When CdO$_2$Pb [P4mm] is calculated with vdW-DF-C09, the calculated band-gap energy is 0.5 eV.

When AlN [Fm-3m] is calculated with GW (G0W0 from PBE), the calculated band-gap energy is 6.0 eV. In experiments on AlN (wurtzite, P63mc), the band gap is 6.2 eV (300 K, direct).